{"formula": "tungsten molybdenum vanadium selenide WMoVSe6", "sg": "No. 8", "case": "2D sheet, 2-layer", "xc": "r²SCAN+D3(BJ)", "energy of cleavage [J m⁻²]": 0.5}
{"formula": "ordered Sn0.5Ge0.5SSe", "sg": "No. 8", "case": "2D sheet, 1 ML", "xc": "r²SCAN+D3(BJ)", "energy of cleavage [J m⁻²]": 0.3}